Calculated properties

With harmonic transition-state theory on r²SCAN+rVV10//rev-vdW-DF2, we obtain for the dissociation of adsorbed H2O into adsorbed OH and H on (CH3)3CN-precovered Mo(110) (2.9 (CH3)3CN per nm²) (supercell area of 1.75 nm²) (remark: the same calculation in rev-vdW-DF2 missed its lab check on clean surfaces' barriers) a log10 of the forward rate constant in s⁻¹ (200 °C) of 10.7, a log10 of the forward rate constant in s⁻¹ (300 °C) of 11.0, a log10 of the forward rate constant in s⁻¹ (400 °C) of 11.2 and a log10 of the backward rate constant in s⁻¹ (300 °C, per site at unit coverages) of -4.4.

With HSE, we obtain for a Si–vacancy defect pair (SiY–VO) in cubic yttrium oxide (Ia-3, no. 206) (charge +2, spin 1/2, on the Y site with 6 O at a mean 2.28 Å, about C1 symmetry, nucleus: Y with 5 O at 2.20 to 2.51 Å, 4.01 Å from the atom with the most spin) a net spin on the atom (in its Voronoi cell) of 0.189 electrons, a net s spin on the atom (in its PAW sphere) of 0.013 electrons, a net p spin on the atom (in its PAW sphere) of 0.039 electrons, a net d spin on the atom (in its PAW sphere) of 0.045 electrons and a net f spin on the atom (in its PAW sphere) of 0.003 electrons.